First-principles data

| crystal | symmetry | theory | remark | result |
|---|---|---|---|---|
| cubic BN(110)/cubic ZrO₂(111) interface, lattice match 2 | - | r2SCAN+rVV10 | - | work of separation (WoS) 1.02 J m-2; shortest interatomic distance across the interface 1.47 Å; interface dipole potential step ΔV 0.911 eV |
| tetragonal Sr₂TiO₄(001)/rhombohedral KLaO₂(101̄4) interface | - | r2SCAN+rVV10 | - | work of separation (WoS) 1.46 J m-2; shortest interatomic distance across the interface 2.43 Å; interface dipole potential step ΔV -0.126 eV |
| face-centered cubic Au(111)/monoclinic Mg₃P₂O₈(011) interface | - | r2SCAN+rVV10 | this method failed a lab check: work of separation | work of separation (WoS) 0.382 J m-2 |
| tetragonal FePt(101)/monoclinic SrAl₄O₇(100) | - | r2SCAN+rVV10 with HSE06 band edges | this method failed a lab check: a barrier's change between two metals on one substrate | barrier height Φ_Bn 2.11 eV; barrier height Φ_Bp 3.48 eV |
| Cmcm ZrSi2(001) on P-62m CaP(10-10) | - | r2SCAN+rVV10 | this method failed a lab check: work of separation | work of separation (WoS) 1.76 J m-2 |
| rhombohedral RbDyO₂(101̄1)/cubic GaAs(110) interface | - | r2SCAN+rVV10 with HSE06 band edges | 4f levels left out | valence-band edge of RbDyO₂ above that of GaAs -1.88 eV; conduction-band edge of RbDyO₂ above that of GaAs 1.85 eV |
| monoclinic Co₂Al₉(001)/stannite-type Cu₂CdSnTe₄(001) interface | - | r2SCAN+rVV10 | this method failed a lab check: work of separation | work of separation (WoS) 1.26 J m-2 |
| TiSi₂/AlSb(110) | - | r2SCAN with HSE06 band edges | this method failed a lab check: a barrier's change between two contacts on one III–V crystal; this method failed a lab check: a barrier's change between two nitrides or other such compounds on Si or Ge | barrier height Φ_Bn 0.938 eV; barrier height Φ_Bp 0.633 eV |
| rhombohedral LiCoO₂(101̄4)/monoclinic InGa₃N₄(010) [wurtzite (11-20)] interface | - | r2SCAN+rVV10 | - | work of separation (WoS) 1.31 J m-2; shortest interatomic distance across the interface 1.93 Å; interface dipole potential step ΔV -0.308 eV |
| Fm-3m Au(111) on P4/nmm NaMgAs(001), fit 2 | - | r2SCAN+rVV10 | this method failed a lab check: work of separation | work of separation (WoS) 0.790 J m-2 |
| cubic CaSe(100)/tetragonal SnO₂(110) interface | - | r2SCAN+rVV10 with HSE06 band edges | - | valence-band edge of CaSe above that of SnO₂ 2.34 eV; conduction-band edge of CaSe above that of SnO₂ 2.33 eV |
| MoS₂ monolayer supported on RuAl(110) | - | r2SCAN+rVV10 | - | unrelaxed work of adhesion 1.64 J m-2; interface distance d 2.27 Å; contact work function 4.86 eV; vacuum level shift on adding the 2D layer 0.0925 eV |
| PtSe₂/In2Se3-oct heterobilayer | - | r2SCAN+rVV10 with HSE06 band edges | this method failed a lab check: barrier for holes | valence-band edge of In₂Se₃-oct above that of PtSe₂ -0.944 eV |
| face-centered cubic Au(100)/cubic ZnSe₂(100) interface | - | r2SCAN+rVV10 | - | shortest interatomic distance across the interface 2.52 Å; interface dipole potential step ΔV 0.393 eV |
| cubic La₂Hf₂O₇(110)/cubic ErNiSb(110) interface | - | r2SCAN+rVV10 | - | work of separation (WoS) 0.943 J m-2; shortest interatomic distance across the interface 1.99 Å; interface dipole potential step ΔV -1.76 eV |
| TaNiSi | #62 | r2SCAN | - | work of adhesion at the interface with Ni(001) calculated with the r2SCAN functional 4.73 J m-2 |